Calculated properties

## ZnS (P3m1)
r²SCAN+D3(BJ) results
computed largest energy gap near the Fermi level: 2.739 eV
computed ε(lowest unoccupied) − ε(highest occupied): 2.739 eV
measured: ZnS (zincblende, F-43m): band gap = 3.7 eV (300 K)

## Na3LiO4 (Cm)
AM05 results
remark: doubtful
directionally averaged hole effective mass (harmonic mean): 3.697 m₀

## PdNi2Sn4 (C2/m), (001) surface, 10.1 Å film
DFT-r2SCAN results
electronic DOS in a window of about ±0.2 eV centered on the Fermi energy: 0.547 states/eV per atom

## L12 VCo3, As at the Co position (As_Co), sublattice concentration 1/24
r²SCAN+rVV10 results
electronic DOS in a window of about ±0.4 eV centered on the Fermi energy: 0.753 states/eV per atom

## YRhAl5 (P4/mmm)
DFT-r2SCAN results
unit-cell parameter a: 4.272 Å
unit-cell parameter c: 6.888 Å

## Rb2NiBr4Cl2 (I4/mmm)
MACE-MPA-0 (machine-learned potential) results
remark: without LO-TO splitting
maximum zone-center phonon frequency (no LO-TO splitting): 323 cm⁻¹

## MgH4O2I2 (C2/m), Se substituting for I, 1 in 6
DFT-r2SCAN results
energy of substitution: 2.08 eV

## ZrInSn2 (P4/mmm), (110) surface, 8.2 Å film
DFT-r2SCAN results
remark: doubtful
electronic DOS in a window of about ±0.2 eV centered on the Fermi energy: 0.551 states/eV per atom